First-principles data

1. L12 GaFe3, +1% biaxial strain in the (001) plane: hybrid DFT (HSE06) calculated bandgap 0.00 eV
2. cesium rubidium arsenide (CsRb2As) in Fm-3m, #225: SG4 hole effective mass m_h* harmonically averaged over directions 0.775 m₀, G_VRH 6.82 GPa, isotropic Young's modulus in the Voigt–Reuss–Hill (VRH) scheme 17.46 GPa, C11 17.92 GPa, C12 10.84 GPa